Computed values

## a-InGaZnO4 (low density, 4.75 g/cc), In atom (neighbours O at 2.04, 2.06, 2.13, 2.21 and 2.23 Å; nearest metal Ga at 3.13 Å), defect-free, quenched sample 6
r2SCAN results
remark: not checked against measurements; a learned potential made the glass
initial-state In 1s binding energy relative to the average for indium in the defect-free film: -0.44 eV